Calculated properties

Q: What does r²SCAN+rVV10 give for the reaction Mg (adatom) + Al (top layer) → Mg (top layer) + Al (adatom) (incorporation of an adatom) on clean AlN(11-20) (1.07 nm² cell) (remark: not checked against measurements)?
A: The incorporation energy (negative if favourable) is 0.60 eV.

Task: estimate the ωB97M-V//r²SCAN+rVV10 result for the reaction Zn (adatom) + Al (top layer) → Zn (top layer) + Al (adatom) (incorporation of an adatom) on bare AlN(10-10) (lateral cell area of 1.23 nm²) (remark: not checked against measurements).
Answer: incorporation energy (negative if favourable) 1.42 eV

Q: What does rev-vdW-DF2//r²SCAN+rVV10 give for the reaction Sn (adatom) + Si (top layer) → Sn (top layer) + Si (adatom) (incorporation of an adatom) on clean Si(001)-2x1 with its in-plane lattice constant changed by −1.5% (lateral cell area of 2.29 nm²) (remark: not checked against measurements)?
A: The incorporation energy (negative if favourable) is 0.25 eV.

Q: What does rev-vdW-DF2//r²SCAN+rVV10 give for the reaction As (adatom) + Ge (top layer) → As (top layer) + Ge (adatom) (incorporation of an adatom) on clean Si(001)-2x1, Ge top layer (lateral cell area of 2.36 nm²) (remark: not checked against measurements)?
A: The incorporation energy (negative if favourable) is -0.52 eV.